DFT results

When Zn2SnO4 (P4122), with 6.25% of O replaced by H (3.1 × 10^21 cm^-3) (ordered neutral dopant array, site next to 3 zinc and 1 tin atoms, undoped r2SCAN cell, site symmetry 1, no spin-orbit coupling) is calculated with LAK on r2SCAN geometries (remark: not checked against measurements; its carriers are neither clearly free nor bound), the shift caused by doping in the lowest of the levels split from the top of the valence band is -0.122 eV, the spectral weight carried by the lowest component of the split valence band maximum is 23 %, the change in energy with doping of the next-to-lowest level arising from valence band edge splitting is 0.031 eV and the Bloch spectral weight of the second level of the split VBM in order of increasing energy is 50 %. We ran r²SCAN on cubic diamond (Fd-3m) with 3.12% substitution of C by Al (dopant density 5.5×10²¹ cm⁻³) (periodic neutral impurities, r2SCAN lattice of the undoped host, spin-orbit coupling neglected) (remark: not checked against measurements; its carriers are neither clearly free nor bound; the valence band edge is ill-defined) and found that its shift caused by doping in the lowest of the levels split from the top of the valence band is -1.480 eV, its spectral weight carried by the lowest component of the split valence band maximum is 27 %, its change in energy with doping of the next-to-lowest level arising from valence band edge splitting is 0.844 eV and its Bloch spectral weight of the second level of the split VBM in order of increasing energy is 67 %. We ran LAK on r2SCAN geometries on GaN (P63mc) with Cl on 1.39% of the N sites (6.1×10²⁰ cm⁻³) (periodic array of neutral dopants, at the undoped r2SCAN lattice, no spin-orbit coupling) (remark: not checked against measurements) and found that its shift caused by doping in the lowest of the levels split from the top of the valence band is -0.385 eV, its spectral weight carried by the lowest component of the split valence band maximum is 11 %, its change in energy with doping of the next-to-lowest level arising from valence band edge splitting is -0.002 eV and its Bloch spectral weight of the second level of the split VBM in order of increasing energy is 86 %. We ran TASK on r2SCAN geometries on Tl-doped 4H-SiC (P6₃mc, 1.3×10²¹ cm⁻³, 2.78% of C sites substituted) (ordered neutral h-site dopants, 4 Si neighbors, undoped-host lattice (r2SCAN), site sym. 3m, w/o SOC) (remark: not checked against measurements; another form is close in energy, and other methods may prefer it) and found that its doping-induced shift of the lowest level of the split valence band edge (majority spin) is -0.187 eV, its spectral weight w of the lowest-lying sublevel of the majority-spin valence-band edge is 81 %, its dopant-induced shift ΔE of the second-lowest sublevel of the majority-spin valence-band edge is 2.176 eV and its VBM spectral weight in the second lowest of its split levels (majority spin) is 10 %. We ran r²SCAN on BAs (F-43m) with Mg on 3.12% of the B sites (1.1×10²¹ cm⁻³) (periodic array of neutral dopants, at the undoped r2SCAN lattice, no spin-orbit coupling) (remark: not checked against measurements) and found that its shift caused by doping in the lowest of the levels split from the top of the valence band is -0.929 eV, its spectral weight carried by the lowest component of the split valence band maximum is 16 %, its change in energy with doping of the next-to-lowest level arising from valence band edge splitting is 0.247 eV and its Bloch spectral weight of the second level of the split VBM in order of increasing energy is 81 %. When BAs:Cd (F-43m, N_Cd = 5.7×10²⁰ cm⁻³, 1.56% of B sites) (periodic neutral impurities, r2SCAN lattice of the undoped host, spin-orbit coupling neglected) is calculated with TASK on r2SCAN geometries (remark: not checked against measurements; its carriers are neither clearly free nor bound; the valence band edge is ill-defined), the shift caused by doping in the lowest of the levels split from the top of the valence band is -0.525 eV, the spectral weight carried by the lowest component of the split valence band maximum is 28 %, the change in energy with doping of the next-to-lowest level arising from valence band edge splitting is 0.271 eV and the Bloch spectral weight of the second level of the split VBM in order of increasing energy is 69 %. We ran r²SCAN on cubic diamond (Fd-3m) with 3.12% substitution of C by Sn (dopant density 5.5×10²¹ cm⁻³) (periodic neutral impurities, r2SCAN lattice of the undoped host, spin-orbit coupling neglected) (remark: not checked against measurements) and found that its shift caused by doping in the lowest of the levels split from the top of the valence band is -1.493 eV, its spectral weight carried by the lowest component of the split valence band maximum is 29 %, its change in energy with doping of the next-to-lowest level arising from valence band edge splitting is 0.778 eV and its Bloch spectral weight of the second level of the split VBM in order of increasing energy is 62 %. When cubic BN (F-43m) containing 1.3×10²¹ cm⁻³ substitutional Si on N sites (1.56% site fraction) (neutral dopant in a 3m configuration, repeated periodically, cell clamped at the dopant-free r2SCAN lattice, SO coupling ignored) is calculated with r²SCAN (remark: not checked against measurements; another form is close in energy, and other methods may prefer it), the doping-induced shift of the lowest level of the split valence band edge (majority spin) is -0.190 eV, the spectral weight w of the lowest-lying sublevel of the majority-spin valence-band edge is 82 %, the dopant-induced shift ΔE of the second-lowest sublevel of the majority-spin valence-band edge is 1.607 eV and the VBM spectral weight in the second lowest of its split levels (majority spin) is 9 %.